First-principles data

Compound; Space group; Method; Refractive index at long wavelengths; Electronic permittivity; Refractive index at 589 nm; Birefringence at long wavelengths; Birefringence at 589 nm; Abbe number
Ca3Al2N4; P212121; r2SCAN shifted to the HSE06 gap; 2.20; 4.83; 2.29; 0.022; 0.032; 17